1. Ba2SbO4 in C2/m, gap: HSE06, wavelength: 589, thickness: 500: an independent-particle absorption spectrum (r2SCAN, shifted to HSE06's gap) calculated height of the onset of absorption above the band gap 0.74 eV, refractive index at 589 nm 2.44, birefringence at 589 nm 0.403
2. AgHfF5 in I-4, tetragonal, gap: HSE06, wavelength: 589, thickness: 500: an independent-particle absorption spectrum (PBEsol, shifted to HSE06's gap) calculated height of the onset of absorption above the band gap 0.57 eV, spread of the onset of absorption between polarisations 0.80 eV, absorption coefficient at 589 nm 0.00 per μm, limiting solar efficiency of a film 500 nm thick 0.0 %, refractive index at 589 nm 1.49, birefringence at 589 nm 0.056
3. Li3Ge4Cl11 in C2, monoclinic, gap: HSE06, wavelength: 589, thickness: 500: an independent-particle absorption spectrum (r2SCAN+D4, shifted to HSE06's gap) calculated height of the onset of absorption above the band gap 0.07 eV, refractive index at 589 nm 2.11, birefringence at 589 nm 0.370
4. Na2CuAs in Cmcm, orthorhombic, gap: HSE06, wavelength: 589, thickness: 500: an independent-particle absorption spectrum (r2SCAN+rVV10, shifted to HSE06's gap) calculated height of the onset of absorption above the band gap 0.34 eV, spread of the onset of absorption between polarisations 0.49 eV, absorption coefficient at 589 nm 28.26 per μm, limiting solar efficiency of a film 500 nm thick 25.3 %, birefringence at 589 nm 1.704
5. LiBeAs in P4/nmm, tetragonal, gap: HSE06, wavelength: 589, thickness: 500: an independent-particle absorption spectrum (r2SCAN, shifted to HSE06's gap) calculated height of the onset of absorption above the band gap 1.20 eV, refractive index at 589 nm 3.16, birefringence at 589 nm 0.163
6. AlSnSbO6 in P312, trigonal, gap: HSE06, wavelength: 589, thickness: 500: an independent-particle absorption spectrum (r2SCAN, shifted to HSE06's gap) calculated height of the onset of absorption above the band gap 0.12 eV, spread of the onset of absorption between polarisations 0.55 eV, absorption coefficient at 589 nm 0.00 per μm, limiting solar efficiency of a film 500 nm thick 0.7 %, refractive index at 589 nm 1.94, birefringence at 589 nm 0.052
7. HfGeSb2Te6 in Cm, monoclinic, gap: G0W0, wavelength: 1064, thickness: 500: an independent-particle absorption spectrum (r2SCAN+rVV10, shifted to G0W0's gap) calculated height of the onset of absorption above the band gap 0.20 eV, absorption coefficient at 1064 nm 2.32 per μm, refractive index at 1064 nm 4.46, birefringence at 1064 nm 0.570
8. Ra5Ba3Te8I8 in Cm, monoclinic, gap: HSE06, wavelength: 589, thickness: 500: an independent-particle absorption spectrum (r2SCAN, shifted to HSE06's gap) calculated height of the onset of absorption above the band gap 0.05 eV, refractive index at 589 nm 2.39, birefringence at 589 nm 0.466
9. CaMgSi in P4/nmm, tetragonal: an independent-particle absorption spectrum (r2SCAN, shifted to G0W0's gap) calculated height of the onset of absorption above the band gap 0.11 eV
10. gamma-PdCl2, gap: HSE06, wavelength: 589, thickness: 500: an independent-particle absorption spectrum (r2SCAN+rVV10, shifted to HSE06's gap) calculated height of the onset of absorption above the band gap 0.64 eV, spread of the onset of absorption between polarisations 0.11 eV, absorption coefficient at 589 nm 0.00 per μm, limiting solar efficiency of a film 500 nm thick 6.9 %, refractive index at 589 nm 2.51, birefringence at 589 nm 0.601 [expt.: refractive index = 2.5 (monoclinic, at 589 nm, greatest principal value)]
11. Ca2PdTiO6 in P2_1/m, monoclinic, gap: HSE06, wavelength: 589, thickness: 500: an independent-particle absorption spectrum (r2SCAN, shifted to HSE06's gap) calculated height of the onset of absorption above the band gap 0.35 eV, refractive index at 589 nm 3.14, birefringence at 589 nm 0.385
12. HgSiSe3 in C2221, gap: own, wavelength: 589, thickness: 500: DFT-r2SCAN calculated height of the onset of absorption above the band gap 0.22 eV, calculated Kane energy of the transition across the least direct gap 2.90 eV
13. LiAgGe2Te3 in R3m, rhombohedral, gap: HSE06, wavelength: 589, thickness: 500: an independent-particle absorption spectrum (r2SCAN+rVV10, shifted to HSE06's gap) calculated height of the onset of absorption above the band gap 0.17 eV, spread of the onset of absorption between polarisations 0.05 eV, absorption coefficient at 589 nm 67.63 per μm, limiting solar efficiency of a film 500 nm thick 28.0 %, refractive index at 589 nm 5.87, birefringence at 589 nm 1.313
14. KAuTe2 in P4/mbm, tetragonal, gap: HSE06, wavelength: 589, thickness: 500: an independent-particle absorption spectrum (r2SCAN+rVV10, shifted to HSE06's gap) calculated height of the onset of absorption above the band gap 0.45 eV, spread of the onset of absorption between polarisations 0.03 eV, absorption coefficient at 589 nm 46.94 per μm, limiting solar efficiency of a film 500 nm thick 20.7 %, refractive index at 589 nm 4.17, birefringence at 589 nm 1.918
15. LiCuHfSe3 in Cmc2_1, orthorhombic, gap: HSE06, wavelength: 589, thickness: 500: an independent-particle absorption spectrum (PBE, shifted to HSE06's gap) calculated height of the onset of absorption above the band gap 0.02 eV, spread of the onset of absorption between polarisations 0.53 eV, absorption coefficient at 589 nm 6.74 per μm, limiting solar efficiency of a film 500 nm thick 32.2 %, refractive index at 589 nm 3.32, birefringence at 589 nm 0.431
16. BaSbS3 in P2_1/c, monoclinic, gap: G0W0, wavelength: 589, thickness: 500: an independent-particle absorption spectrum (r2SCAN, shifted to G0W0's gap) calculated height of the onset of absorption above the band gap 0.07 eV, refractive index at 589 nm 2.33, birefringence at 589 nm 0.069
17. Na2AuAs in Cmcm, orthorhombic, gap: G0W0, wavelength: 589, thickness: 100: an independent-particle absorption spectrum (r2SCAN, shifted to G0W0's gap) calculated height of the onset of absorption above the band gap 0.21 eV, refractive index at 589 nm 2.62, birefringence at 589 nm 2.267
18. Ba2HfSbO6 in Cmmm, gap: HSE06, wavelength: 589, thickness: 500: an independent-particle absorption spectrum (r2SCAN, shifted to HSE06's gap) calculated height of the onset of absorption above the band gap 0.40 eV, refractive index at 589 nm 2.32, birefringence at 589 nm 0.279
19. RbBe2F5 in C2, gap: HSE06, wavelength: 589, thickness: 500: an independent-particle absorption spectrum (r2SCAN, shifted to HSE06's gap) calculated height of the onset of absorption above the band gap 0.09 eV, spread of the onset of absorption between polarisations 0.65 eV, absorption coefficient at 589 nm 0.00 per μm, limiting solar efficiency of a film 500 nm thick 0.0 %, refractive index at 589 nm 1.34, birefringence at 589 nm 0.005 [expt.: RbBe2F5 (phase not stated): refractive index = 1.332 (mean index)]
20. SrRe2O8 in P4/nnc, tetragonal, gap: own, wavelength: 589, thickness: 500: DFT-r2SCAN calculated height of the onset of absorption above the band gap 0.15 eV, calculated Kane energy of the transition across the least direct gap 0.19 eV, refractive index at 589 nm 1.89, birefringence at 589 nm 0.006
21. K3SbSe3S in R3c, gap: HSE06, wavelength: 589, thickness: 500: an independent-particle absorption spectrum (r2SCAN+rVV10, shifted to HSE06's gap) calculated height of the onset of absorption above the band gap 0.44 eV, refractive index at 589 nm 2.29, birefringence at 589 nm 0.099
22. AgI3 in P-6m2, hexagonal, gap: HSE06, wavelength: 589, thickness: 500: an independent-particle absorption spectrum (r2SCAN, shifted to HSE06's gap) calculated height of the onset of absorption above the band gap 0.97 eV, spread of the onset of absorption between polarisations 0.67 eV, absorption coefficient at 589 nm 0.02 per μm, limiting solar efficiency of a film 500 nm thick 5.5 %, refractive index at 589 nm 2.24, birefringence at 589 nm 0.864
23. Rb2Ge2O5 in R32, rhombohedral, gap: HSE06, wavelength: 589, thickness: 500: an independent-particle absorption spectrum (r2SCAN+rVV10, shifted to HSE06's gap) calculated height of the onset of absorption above the band gap 0.32 eV, refractive index at 589 nm 1.61, birefringence at 589 nm 0.031
24. NaNbTe2 in P63/mmc: an independent-particle absorption spectrum (r2SCAN+rVV10, shifted to G0W0's gap) calculated height of the onset of absorption above the band gap 0.38 eV
25. Ge2TeSe in Cm, gap: HSE06, wavelength: 589, thickness: 100: an independent-particle absorption spectrum (r2SCAN, shifted to HSE06's gap) calculated height of the onset of absorption above the band gap 0.17 eV, spread of the onset of absorption between polarisations 0.17 eV, absorption coefficient at 589 nm 79.41 per μm, limiting solar efficiency of a film 100 nm thick 20.5 %, refractive index at 589 nm 6.09, birefringence at 589 nm 0.476
26. ThTe2Br2 in P-1, triclinic, gap: HSE06, wavelength: 589, thickness: 500: an independent-particle absorption spectrum (r2SCAN, shifted to HSE06's gap) calculated height of the onset of absorption above the band gap 0.11 eV, spread of the onset of absorption between polarisations 0.98 eV, absorption coefficient at 589 nm 7.00 per μm, limiting solar efficiency of a film 500 nm thick 22.1 %, refractive index at 589 nm 2.72, birefringence at 589 nm 0.783
27. Cs2K4HgS3 in R3m, gap: HSE06, wavelength: 589, thickness: 500: an independent-particle absorption spectrum (r2SCAN+rVV10, shifted to HSE06's gap) calculated height of the onset of absorption above the band gap 0.00 eV, spread of the onset of absorption between polarisations 0.00 eV, absorption coefficient at 589 nm 3.03 per μm, limiting solar efficiency of a film 500 nm thick 25.1 %, refractive index at 589 nm 2.14, birefringence at 589 nm 0.236
28. Sr3Sn2GeTe6 in Pm, monoclinic, gap: HSE06, wavelength: 589, thickness: 500: an independent-particle absorption spectrum (r2SCAN, shifted to HSE06's gap) calculated height of the onset of absorption above the band gap 0.01 eV, spread of the onset of absorption between polarisations 0.26 eV, absorption coefficient at 589 nm 41.45 per μm, limiting solar efficiency of a film 500 nm thick 32.4 %, refractive index at 589 nm 4.46, birefringence at 589 nm 0.626
29. Li3Au2I5 in C222_1, orthorhombic, gap: HSE06, wavelength: 589, thickness: 500: an independent-particle absorption spectrum (r2SCAN+rVV10, shifted to HSE06's gap) calculated height of the onset of absorption above the band gap 0.40 eV, refractive index at 589 nm 2.13, birefringence at 589 nm 0.087
30. CsScSe2 in R-3m, rhombohedral, gap: own, wavelength: 589, thickness: 500: r2SCAN+rVV10 calculated height of the onset of absorption above the band gap 0.78 eV, calculated Kane energy of the transition across the least direct gap 2.07 eV, spread of the onset of absorption between polarisations 0.06 eV, absorption coefficient at 589 nm 0.00 per μm, limiting solar efficiency of a film 500 nm thick 9.0 %, refractive index at 589 nm 2.95
31. K2CuP in Cmcm, orthorhombic, gap: own, wavelength: 589, thickness: 500: r2SCAN+rVV10 calculated height of the onset of absorption above the band gap 0.33 eV, calculated Kane energy of the transition across the least direct gap 0.24 eV, spread of the onset of absorption between polarisations 0.51 eV, absorption coefficient at 589 nm 14.83 per μm, limiting solar efficiency of a film 500 nm thick 24.6 %, refractive index at 589 nm 3.54
32. CaBr2O4 in C2/m, monoclinic, gap: HSE06, wavelength: 589, thickness: 500: an independent-particle absorption spectrum (r2SCAN, shifted to HSE06's gap) calculated height of the onset of absorption above the band gap 0.08 eV, spread of the onset of absorption between polarisations 0.87 eV, absorption coefficient at 589 nm 0.00 per μm, limiting solar efficiency of a film 500 nm thick 5.4 %, refractive index at 589 nm 2.08, birefringence at 589 nm 0.657